First-principles data

rutile GeO2 in P42/mnm, complex of N on the O site and N on the O site, charge 0, spin 1, about C2h symmetry, nucleus: Ge with 5 O at 1.86 to 1.92 Å and 1 N at 1.91 Å, 1.91 Å from the atom with the most spin, mean of 4 alike / DD-PBE0 on HSE06 geometries (remark: the isotropic part lacks core polarization) / isotropic hyperfine coupling A_iso of the ⁷³Ge nucleus 9.63 MHz / ⁷³Ge axial hyperfine parameter b (defined by A∥ = a + 2b) 0.24 MHz